With DD-r²SCANH with spin-orbit coupling, we obtain for Tl2BrCl in #166 an offset of the lowest direct gap above the band gap computed with DD-r²SCANH of 0.00 eV. Calculations on Ti6AuIn in #200 with linear response in PBEsol yield an electron-phonon coupling constant λ of 0.50. With DFT (r2SCAN), we obtain for SrCaAuSb in #216 a calculated band gap of 0.72 eV. Calculations on Ag3(SeO4)Cl in #215 with DFT (r2SCAN) yield a density of 5.64 g/cm³, an E_hull (compound itself excluded from the hull) of 34 meV/atom and an atomisation energy per atom of 3.17 eV atom⁻¹. With r²SCAN+rVV10, we obtain for Rb2Na3Nb5O15 in #161 (remark: without LO-TO splitting) a highest optical phonon frequency at Γ of 915 cm⁻¹. With hybrid DFT (HSE06), we obtain for Sr2Nb2O7 in Cmc21 a calculated band gap of 4.20 eV. Measurements on Sr2Nb2O7 (Cmc21) find a band gap of 4.0 eV (layered perovskite). Calculations on Lu2NiSn6 in #65 with r²SCAN+rVV10, for the best-conducting or the mean polarisation yield an energy of the first plasmon for the polarisation of highest conductivity or averaged over polarisations of 14.55 eV. With DFT (r2SCAN), we obtain for Th2Au3N2 in I4/mmm a magnetic moment of 0.00 μ_B/atom. Calculations on LiRhF4 in #109 with DFT (r2SCAN) yield a Tr(κ_L)/3 of the isotopically pure material at 300 K (BTE, r2SCAN functional) of 5.25 W/(m K) and a fractional four-phonon contribution to the inverse lifetime of heat-carrying phonons at 300 K from Boltzmann transport theory at the r2SCAN level of 13 %. With PBEsol with the coupling to phonons, we obtain for CaLa3Sb2 in #107 an electronic specific heat coefficient γ of 20.13 mJ/(mol K²). Calculations on RbInP2S6 in #149 with hybrid DFT (HSE06) yield a volume of 28.6 A^3/atom. Calculations on TlBiSCl2 in Pnma with r²SCAN+rVV10 yield a density of 6.11 g/cm³, an E_hull (compound itself excluded from the hull) of 0 meV/atom and an atomisation energy per atom of 3.11 eV atom⁻¹. Calculations on Hg2SiTe4 in #82 with hybrid DFT (HSE06) yield a calculated E_g^dir of 1.26 eV. With r²SCAN with spin-orbit coupling, by independent particles and with the shift to HSE06's gap, where absorption reaches 1 per μm, we obtain for GaAl2AsSe3 in #8 (gap: HSE06, wavelength: 589, thickness: 500) (remark: by direct transitions alone, 0.58 eV above the indirect gap) a threshold energy hν for an absorption coefficient of 1 per μm including the spin-orbit interaction of 2.31 eV. Calculations on CeIr2Al in #166 with DFT (r2SCAN) yield a density of 13.00 g/cm³, an atomisation energy per atom of 6.41 eV atom⁻¹ and a density of states at the Fermi energy of 0.755 per eV per atom. Calculations on RbNaBr2 in Fd-3m with r²SCAN+rVV10 yield a magnetic moment of 0.00 μ_B/atom.